Simulation summary

Mg3O6Te (R3)
functional: HSE
calculated electronic band gap: 5.1 eV